Computed values

an estimate of Eu²⁺'s light (r2SCAN+U ΔSCF and a learned potential's force constants, scaled to measurement) predicts that CaSiN2 (calcium silicon nitride) [P2_12_12_1] has an estimated photon energy of the 5d–4f luminescence of divalent europium of 2.03 eV.
an estimate of Eu²⁺'s light (r2SCAN+U ΔSCF and a learned potential's force constants, scaled to measurement) predicts that NaBaI3 [R-3] has an estimated photon energy of the 5d–4f luminescence of divalent europium of 2.81 eV.
an estimate of Eu²⁺'s light (r2SCAN+U ΔSCF and a learned potential's force constants, scaled to measurement) predicts that monticellite (calcium magnesium orthosilicate) [Pnma] (site: Mg) has an estimated photon energy of the 5d–4f luminescence of divalent europium of 1.64 eV.
an estimate of Eu²⁺'s light (r2SCAN+U ΔSCF and a learned potential's force constants, scaled to measurement) gives SrSiF6 (strontium hexafluorosilicate) [R-3m] an estimated photon energy of the 5d–4f luminescence of divalent europium of 3.75 eV.